Na5Nd4Si4O16F [I-4] / DFT (r2SCAN) / C16: 0.7 GPa
Ag2BeCl4 [I-42m] / r2SCAN+rVV10 / average Bader volume of Ag: 19.4 Å3 / average Bader volume of Be: 1.8 Å3 / average Bader volume of Cl: 26.0 Å3